Simulation summary

TlInCdGeSe4 (space group I222); HSE (remark: doubtful: the cell and its end members may not have kept one structure); enthalpy of mixing ΔH_mix from the I-42m end members Tl2CdGeSe4 and In2CdGeSe4 1.048 meV per atom